Crystal	Symmetry	Method	Result
rhombohedral Ba₂PdZnAl₆	R3̄m	r2SCAN	plasma energy ħω_p 3.65 eV; rms band velocity at the Fermi level 6.61 ×10⁵ m/s; ρλ 25.1 ×10⁻¹⁶ Ω m²; ωp,min 3.25 eV; largest intraband plasma frequency 3.84 eV; figure of merit ρλ along the optimal transport axis 22.6 ×10⁻¹⁶ Ω m²
Au4Zn	I4/m	r2SCAN	plasma energy ħω_p 8.68 eV; rms band velocity at the Fermi level 13.3 ×10⁵ m/s; ρλ 8.79 ×10⁻¹⁶ Ω m²; ωp,min 8.48 eV; largest intraband plasma frequency 8.77 eV; figure of merit ρλ along the optimal transport axis 8.57 ×10⁻¹⁶ Ω m²
cubic AgCdCr₄Se₈	F4̄3m	r2SCAN	plasma energy ħω_p 1.72 eV; rms band velocity at the Fermi level 2.70 ×10⁵ m/s; ρλ 46.5 ×10⁻¹⁶ Ω m²; transport spin polarization 51 %
cubic HfTaFeCo	F4̄3m	r2SCAN	plasma energy ħω_p 3.98 eV; rms band velocity at the Fermi level 4.13 ×10⁵ m/s; ρλ 13.5 ×10⁻¹⁶ Ω m²; transport spin polarization 47 %
orthorhombic silver(I) tellurate (Ag₂TeO₄)	Fddd	r2SCAN	plasma energy ħω_p 0.42 eV; rms band velocity at the Fermi level 1.78 ×10⁵ m/s; ρλ 749 ×10⁻¹⁶ Ω m²; ωp,min 0.35 eV; largest intraband plasma frequency 0.49 eV; figure of merit ρλ along the optimal transport axis 474 ×10⁻¹⁶ Ω m²
orthorhombic Mo₂CrB₂	Immm	r2SCAN	plasma energy ħω_p 4.59 eV; rms band velocity at the Fermi level 3.85 ×10⁵ m/s; ρλ 9.80 ×10⁻¹⁶ Ω m²; ωp,min 4.17 eV; largest intraband plasma frequency 5.02 eV; figure of merit ρλ along the optimal transport axis 8.17 ×10⁻¹⁶ Ω m²
MgAu2Ga2	P63/mmc	r2SCAN	plasma energy ħω_p 7.20 eV; rms band velocity at the Fermi level 10.4 ×10⁵ m/s; ρλ 10.4 ×10⁻¹⁶ Ω m²; ωp,min 7.05 eV; largest intraband plasma frequency 7.48 eV; figure of merit ρλ along the optimal transport axis 9.87 ×10⁻¹⁶ Ω m²
rhombohedral Pd₂BiAs	R3̄m	r2SCAN	plasma energy ħω_p 5.62 eV; rms band velocity at the Fermi level 7.53 ×10⁵ m/s; ρλ 12.8 ×10⁻¹⁶ Ω m²; ωp,min 5.24 eV; largest intraband plasma frequency 5.80 eV; figure of merit ρλ along the optimal transport axis 12.4 ×10⁻¹⁶ Ω m²
orthorhombic MnSn₂TeO₈	Cmmm	r²SCAN+U	plasma energy ħω_p 1.63 eV; rms band velocity at the Fermi level 3.44 ×10⁵ m/s; ρλ 79.9 ×10⁻¹⁶ Ω m²; ωp,min 1.41 eV; largest intraband plasma frequency 1.90 eV; figure of merit ρλ along the optimal transport axis 48.1 ×10⁻¹⁶ Ω m²
orthorhombic Ba₃Ga₄Sn₄	Immm	r2SCAN	plasma energy ħω_p 3.42 eV; rms band velocity at the Fermi level 6.40 ×10⁵ m/s; ρλ 31.0 ×10⁻¹⁶ Ω m²; ωp,min 1.79 eV; largest intraband plasma frequency 4.02 eV; figure of merit ρλ along the optimal transport axis 22.8 ×10⁻¹⁶ Ω m²
Sc2CuIn3	Pmm2	r2SCAN	plasma energy ħω_p 3.97 eV; rms band velocity at the Fermi level 4.74 ×10⁵ m/s; ρλ 16.1 ×10⁻¹⁶ Ω m²; ωp,min 3.50 eV; largest intraband plasma frequency 4.75 eV; figure of merit ρλ along the optimal transport axis 11.7 ×10⁻¹⁶ Ω m²
tetragonal Zr₂Ni₂In	P4₂/mnm	r2SCAN	plasma energy ħω_p 3.04 eV; rms band velocity at the Fermi level 3.32 ×10⁵ m/s; ρλ 18.6 ×10⁻¹⁶ Ω m²; ωp,min 2.32 eV; largest intraband plasma frequency 4.12 eV; figure of merit ρλ along the optimal transport axis 10.8 ×10⁻¹⁶ Ω m²
tetragonal BaSr₂Ag₃	P4/mmm	r2SCAN	plasma energy ħω_p 3.91 eV; rms band velocity at the Fermi level 4.62 ×10⁵ m/s; ρλ 16.3 ×10⁻¹⁶ Ω m²; ωp,min 3.89 eV; largest intraband plasma frequency 3.93 eV; figure of merit ρλ along the optimal transport axis 16.0 ×10⁻¹⁶ Ω m²
tetragonal FeNi₄Pt₄	I4/mmm	r2SCAN	plasma energy ħω_p 5.80 eV; rms band velocity at the Fermi level 5.58 ×10⁵ m/s; ρλ 9.57 ×10⁻¹⁶ Ω m²; ωp,min 5.67 eV; largest intraband plasma frequency 5.86 eV; figure of merit ρλ along the optimal transport axis 9.57 ×10⁻¹⁶ Ω m²
monoclinic Rb₃TlNp₂Te₆	C2/m	r²SCAN+rVV10	plasma energy ħω_p 1.15 eV; rms band velocity at the Fermi level 2.63 ×10⁵ m/s; ρλ 120 ×10⁻¹⁶ Ω m²; ωp,min 0.12 eV; largest intraband plasma frequency 1.46 eV; figure of merit ρλ along the optimal transport axis 75.5 ×10⁻¹⁶ Ω m²
tetragonal Sc₃Mg₂Ru	P4/mmm	r2SCAN	plasma energy ħω_p 3.24 eV; rms band velocity at the Fermi level 4.61 ×10⁵ m/s; ρλ 22.6 ×10⁻¹⁶ Ω m²; ωp,min 2.88 eV; largest intraband plasma frequency 3.41 eV; figure of merit ρλ along the optimal transport axis 20.8 ×10⁻¹⁶ Ω m²
orthorhombic MgIrO₄	Pnc2	r2SCAN	plasma energy ħω_p 0.63 eV; rms band velocity at the Fermi level 1.39 ×10⁵ m/s; ρλ 192 ×10⁻¹⁶ Ω m²; ωp,min 0.43 eV; largest intraband plasma frequency 0.71 eV; figure of merit ρλ along the optimal transport axis 153 ×10⁻¹⁶ Ω m²
cubic ScHfCuGa	F4̄3m	r2SCAN	plasma energy ħω_p 3.20 eV; rms band velocity at the Fermi level 3.72 ×10⁵ m/s; ρλ 18.9 ×10⁻¹⁶ Ω m²; transport spin polarization -47 %
hexagonal CeCrGe₃	P6₃/mmc	r2SCAN	plasma energy ħω_p 1.76 eV; rms band velocity at the Fermi level 2.69 ×10⁵ m/s; ρλ 46.0 ×10⁻¹⁶ Ω m²; ωp,min 1.14 eV; largest intraband plasma frequency 2.00 eV; figure of merit ρλ along the optimal transport axis 36.6 ×10⁻¹⁶ Ω m²
tetragonal ordered Pd₃In₀.₇₅Al₀.₂₅	P4/mmm	r2SCAN	plasma energy ħω_p 4.74 eV; rms band velocity at the Fermi level 4.39 ×10⁵ m/s; ρλ 11.6 ×10⁻¹⁶ Ω m²; ωp,min 4.39 eV; largest intraband plasma frequency 4.91 eV; figure of merit ρλ along the optimal transport axis 10.8 ×10⁻¹⁶ Ω m²
Sc2Pt2GaGe3	Cm	r2SCAN	plasma energy ħω_p 3.31 eV; rms band velocity at the Fermi level 5.74 ×10⁵ m/s; ρλ 27.4 ×10⁻¹⁶ Ω m²; ωp,min 2.43 eV; largest intraband plasma frequency 4.08 eV; figure of merit ρλ along the optimal transport axis 18.2 ×10⁻¹⁶ Ω m²
AuGeSiP3	Cm	r2SCAN	plasma energy ħω_p 1.03 eV; rms band velocity at the Fermi level 2.79 ×10⁵ m/s; ρλ 148 ×10⁻¹⁶ Ω m²; ωp,min 0.52 eV; largest intraband plasma frequency 1.55 eV; figure of merit ρλ along the optimal transport axis 70.3 ×10⁻¹⁶ Ω m²
monoclinic Ba₃CoC₄	C2/m	r2SCAN	plasma energy ħω_p 1.65 eV; rms band velocity at the Fermi level 2.43 ×10⁵ m/s; ρλ 48.1 ×10⁻¹⁶ Ω m²; ωp,min 1.14 eV; largest intraband plasma frequency 1.91 eV; figure of merit ρλ along the optimal transport axis 37.0 ×10⁻¹⁶ Ω m²
orthorhombic YMg₅Pd	Cmcm	r2SCAN	plasma energy ħω_p 4.19 eV; rms band velocity at the Fermi level 6.38 ×10⁵ m/s; ρλ 18.9 ×10⁻¹⁶ Ω m²; ωp,min 3.19 eV; largest intraband plasma frequency 5.56 eV; figure of merit ρλ along the optimal transport axis 11.2 ×10⁻¹⁶ Ω m²
hexagonal Ag₂SnV₃S₆	P6̄2m	r2SCAN	plasma energy ħω_p 2.00 eV; rms band velocity at the Fermi level 2.18 ×10⁵ m/s; ρλ 28.7 ×10⁻¹⁶ Ω m²; ωp,min 1.99 eV; largest intraband plasma frequency 2.01 eV; figure of merit ρλ along the optimal transport axis 26.7 ×10⁻¹⁶ Ω m²
orthorhombic Mg₅Pd₆Pt	Immm	r2SCAN	plasma energy ħω_p 4.90 eV; rms band velocity at the Fermi level 7.35 ×10⁵ m/s; ρλ 15.9 ×10⁻¹⁶ Ω m²; ωp,min 4.26 eV; largest intraband plasma frequency 5.42 eV; figure of merit ρλ along the optimal transport axis 12.4 ×10⁻¹⁶ Ω m²
Y2NiPt	Amm2	r2SCAN	plasma energy ħω_p 4.48 eV; rms band velocity at the Fermi level 4.73 ×10⁵ m/s; ρλ 12.4 ×10⁻¹⁶ Ω m²; ωp,min 3.42 eV; largest intraband plasma frequency 5.26 eV; figure of merit ρλ along the optimal transport axis 9.42 ×10⁻¹⁶ Ω m²
tetragonal LaFeGe₃	I4mm	r2SCAN	plasma energy ħω_p 3.32 eV; rms band velocity at the Fermi level 5.01 ×10⁵ m/s; ρλ 24.2 ×10⁻¹⁶ Ω m²; ωp,min 3.31 eV; largest intraband plasma frequency 3.32 eV; figure of merit ρλ along the optimal transport axis 23.2 ×10⁻¹⁶ Ω m²
orthorhombic BaNiTiS₃	Cmcm	r2SCAN	plasma energy ħω_p 1.18 eV; rms band velocity at the Fermi level 2.07 ×10⁵ m/s; ρλ 80.5 ×10⁻¹⁶ Ω m²; ωp,min 0.29 eV; largest intraband plasma frequency 1.66 eV; figure of merit ρλ along the optimal transport axis 43.8 ×10⁻¹⁶ Ω m²
trigonal La₃Cu₈Zn	P3m1	r2SCAN	plasma energy ħω_p 2.85 eV; rms band velocity at the Fermi level 2.99 ×10⁵ m/s; ρλ 19.1 ×10⁻¹⁶ Ω m²; ωp,min 2.13 eV; largest intraband plasma frequency 3.15 eV; figure of merit ρλ along the optimal transport axis 15.9 ×10⁻¹⁶ Ω m²
orthorhombic La₅In	Cmmm	r2SCAN	plasma energy ħω_p 3.30 eV; rms band velocity at the Fermi level 3.58 ×10⁵ m/s; ρλ 17.2 ×10⁻¹⁶ Ω m²; ωp,min 3.15 eV; largest intraband plasma frequency 3.47 eV; figure of merit ρλ along the optimal transport axis 15.3 ×10⁻¹⁶ Ω m²
orthorhombic Ti₆NbIr₅	Cmmm	r2SCAN	plasma energy ħω_p 4.10 eV; rms band velocity at the Fermi level 4.56 ×10⁵ m/s; ρλ 13.8 ×10⁻¹⁶ Ω m²; ωp,min 3.25 eV; largest intraband plasma frequency 5.32 eV; figure of merit ρλ along the optimal transport axis 8.21 ×10⁻¹⁶ Ω m²